Computed values

r²SCAN predicts that CaCr4MgO8 in F-43m, cubic (remark: not the ground state) has a net moment of 0.86 μB per atom.
PW91 gives a (100)-oriented surface of α-CdO4S (13.2 Å film) an electron affinity of 4.91 eV.
GGA-PBEsol predicts that MnV in Pm-3m, cubic has a density of states within about 0.4 eV of the Fermi level of 0.511 states/eV per atom.
PET-MAD-S 1.6 (machine-learned potential) gives the point defect V_Zn⁰ (site 2 of 2) in 4H-SZn (32-atom cell, Zn-rich) a defect formation energy of 4.89 eV.
GGA-PBE gives a (11-20)-oriented surface of MoN2Zr in P-6m2, hexagonal (9.0 Å film) a surface energy of 1.45 J/m².
LDA predicts that dhcp Co in P63/mmc, hexagonal has a net moment of 1.58 μB per atom. Experimentally, Co (phase not stated) has a saturation moment per atom of 1.71 μB (bulk crystalline).
r²SCAN gives the point defect Br_Cl⁰ in BrClLi6O2 in P4/mmm, tetragonal (40-atom cell) a mean outward shift of the defect site's first shell of neighbours of 0.027 Å and a largest shift of a host atom of 0.029 Å.
GGA-PBE predicts that LaPtInSi2 in Pmm2 has a lattice constant a of 4.380 Å, a lattice constant b of 4.531 Å and a lattice constant c of 10.40 Å.
r²SCAN gives AlGaO6Y2 in R3, rhombohedral a volume of 10.6 Å³ per atom.
GGA-PBEsol predicts that a (001)-oriented surface of B1 AlAs (13.1 Å film) (remark: doubtful) has a density of states within about 0.2 eV of the Fermi level of 0.385 states/eV per atom.
GGA-PBE gives a (0001) film of In2O3 (about 10 Å thick, with Sc for the outermost In) a mean distance to the nearest neighbour of 2.094 Å, a height between the outermost atoms of 7.374 Å and a distance from a replaced site to the nearest atom of the rest of the film of 2.024 Å.
GGA-PBEsol predicts that RuNiAl3 in I4mm has a volume of 13.0 Å³ per atom.
GGA-PBE gives MgZn2O3 in Cm a mean distance from Mg to its 4 nearest neighbours of 1.989 Å.
LDA gives Ge2PbSe4Sn in Pm, monoclinic an energy of formation of -0.33 eV per atom.
MACE-MPA-0 (machine-learned potential) gives a (0001)-oriented surface of beta-N4Si3 (7.3 Å film) a surface energy of 2.74 J/m². In experiments on N4Si3 (phase not stated), the mean surface energy is 1.8 J/m² (powder, clean, not oxidised).
GGA-PBE gives MgZn4SeTe4 in Imm2 (remark: without LO-TO splitting) a top optical phonon of 291 cm⁻¹.
GGA-PBEsol predicts that GeNiPt3Si3 in Pm, monoclinic has a lattice constant a of 5.494 Å, a lattice constant b of 3.562 Å and a lattice constant c of 5.910 Å.
PBE+D4 gives a (11-20)-oriented surface of AsIn2N in P3m1, trigonal (3.9 Å film) (remark: doubtful: it includes the strain energy of another functional's geometry) a surface energy of 0.47 J/m².
rSCAN gives GaAl4P3As2 in Imm2 a hole mass (harmonic mean over directions) of 0.399 m_e.
GGA-PBE predicts that the point defect Zr_Hf (4-fold site) in Ge2Hf3 in P4/mbm, tetragonal (8.33% Zr) has a density of states within about 0.4 eV of the Fermi level of 0.631 states/eV per atom.
GGA-PBE predicts that Sb substituting for Mo in NbMoS2Se2 in P3m1 (1 in 4) (remark: doubtful: it includes the strain energy of another functional's geometry) has a substitution energy of 4.39 eV.
PET-OMat-S (machine-learned potential) predicts that As2CaPd2 in I4/mmm, tetragonal has an energy of formation of -0.73 eV per atom.
GGA-PBE gives CaAl2Ga2O7 in P-1 a mean distance from Al to its 4 nearest neighbours of 1.783 Å.
revPBE+D3(BJ) gives the (100) surface of rutile GeO2 in P42/mnm (8.9 Å film) a calculated band gap of 2.25 eV. Experiment gives bulk GeO2 (rutile, P42/mnm) a band gap of 4.6 eV.
GGA-PBE predicts that GaO3Sc in C2/m, monoclinic has a mean distance from Sc to its 6 nearest neighbours of 2.138 Å.
r2SCAN+D3(BJ) gives a (100)-oriented surface of Ge2Re in C2/m, monoclinic (12.0 Å film) (remark: doubtful: it includes the strain energy of another functional's geometry) a surface energy of 2.01 J/m².
PBE+D4 predicts that a (100) film of Ca3Hg2 (about 8 Å thick, with Tl for the outermost Hg) has a work function of 3.23 eV.
HSE06@PBE predicts that a (11-20) film of AlBiGaSb (about 9 Å thick (on the ordered crystal's own axes), with P for the outermost Bi) has a calculated band gap of 1.07 eV.
HSE predicts that HfS2Se2Si4Zr3 in I4mm, tetragonal (remark: doubtful: the step to a band edge, which was taken from another method's bands, may not hold here) has a calculated band gap of 0.00 eV.
LDA gives Al2As2InP in I-4m2, tetragonal a mean electron mass of 0.09 electron masses.
PBE+D3(BJ) predicts that NbSe2Te2W in P3m1, trigonal has a lattice constant a of 3.455 Å and a lattice constant c of 13.10 Å.
HSE06@PBE predicts that a neutral F interstitial in Mg2SiO4 in Fd-3m (28-atom cell) has a calculated gap between filled and empty levels of 3.535 eV, a net spin moment of the cell of 1 μB and a largest spin moment on one atom of 0.397 μB.